V3Cr3Sn2 [R32, rhombohedral], 1 + 1 superlattice
functional: HSE06
formation enthalpy: 0.42 eV per atom

Ru2Ge [Pnma, orthorhombic]
functional: MACE-MPA-0 (machine-learned potential)
elastic Debye temperature θ_D: 406.5 K

DyH3 (dysprosium trihydride) [P63/mmc, hexagonal]
functional: PBEsol
calculated density: 7.499 g cm⁻³
mean NN distance: 2.047 Å
length of lattice vector a: 3.614 Å
lattice parameter c: 6.482 Å
average nearest-neighbor distance around Dy (CN = 11): 2.239 Å
measured: a = 3.671, c = 6.615 Å (hexagonal, 298 K); DyH3 (hexagonal, P-3c1): density = 7.1 g/cm³ (298 K)

Fe2Co2Ni3Pd3 [Pm], 1 + 1 superlattice
functional: PBEsol
formation enthalpy: 0.04 eV per atom

Ti6AlSn [P-6m2], 1 + 1 superlattice
functional: PBEsol
aggregate shear-wave velocity V_S: 2.616 km s⁻¹
elastic Debye temperature θ_D: 342.7 K

Al2NbVO8 [F-43m, cubic], 1 + 1 superlattice
functional: LDA
calculated E_gap: 2.85 eV

VMoB3 [C2/m], 2 + 2 superlattice
functional: r2SCAN
formation enthalpy: -0.63 eV per atom

InSnCu2 [P-3m1, trigonal], 4 + 4 superlattice
functional: optPBE-vdW
density of states N(E) averaged over approximately E_F ± 0.4 eV: 0.365 states/eV per atom

TaSe2 (tantalum diselenide), 2D sheet
functional: PET-OMat-S (machine-learned potential)
remark: doubtful: it includes the strain energy of another functional's geometry
formation enthalpy: -0.79 eV per atom

NaAlTe2 [P-3m1, trigonal]
functional: vdW-DF2
formation enthalpy: -0.65 eV per atom

RbK2Cu3P2 [R-3m, rhombohedral]
functional: HSE06
average electron effective mass: 0.41 m0

TiCrMn [I4mm]
functional: PET-OMat-S (machine-learned potential)
formation enthalpy: -0.15 eV per atom

CsCl-type ruthenium monosilicide [Pm-3m, cubic]
functional: r2SCAN
formation enthalpy: -0.64 eV per atom
measured: RuSi (phase not stated): formation enthalpy = -67 kJ/mol (298 K)

Zr4CoIr [I422, tetragonal]
functional: PBEsol
V/N: 18.7 Å³ per atom

AgCuGa2Se2Te2 [C2, monoclinic]
functional: r2SCAN
average electron effective mass: 0.07 m0

Ti4ZnGaN2 [P-3m1], 2 + 2 superlattice
functional: PBEsol
formation enthalpy: -1.26 eV per atom

GdIr3C [Pm-3m, cubic]
functional: PBEsol
V/N: 14.6 Å³ per atom

SrLi2O2 [I41/amd, tetragonal]
functional: vdW-DF-C09
remark: doubtful
direction-averaged hole mass m_h (harmonic mean): 1.727 m0

TaMoRhCu5 [Amm2, orthorhombic], 1 + 1 superlattice
functional: r2SCAN
average nearest-neighbor distance around Ta (CN = 12): 2.674 Å

Cd2ZnHgS4 [Pm, monoclinic], 1 + 1 superlattice
functional: r2SCAN
direction-averaged hole mass m_h (harmonic mean): 0.299 m0

Cu2GeS3 (copper germanium sulfide) [Imm2, orthorhombic]
functional: LDA
density of states N(E) averaged over approximately E_F ± 0.4 eV: 0.138 states/eV per atom

Te2As2S, 2D sheet, two layers, parallel, Te over As
functional: rVV10
calculated E_gap: 0.71 eV

FeCoPd3 [R3m, rhombohedral]
functional: r2SCAN
calculated E_gap: 0.00 eV

C11b Cr2Al
functional: HSE06
V/N: 12.2 Å³ per atom